First-principles data

We ran SOGGA on Ga3In2N3Sb2 (R3m) (remark: doubtful) and found that its mean density of states in a window of roughly ±0.2 eV centred on E_F is 0.212 states/eV per atom.